DFT results

r2SCAN meta-GGA predicts that Ni2Pd6Au3 (P-1) has a mean atoms-in-molecules (AIM) basin volume for Ni of 11.3 Å^3, a mean atoms-in-molecules (AIM) basin volume for Pd of 15.1 Å^3 and a mean atoms-in-molecules (AIM) basin volume for Au of 17.5 Å^3.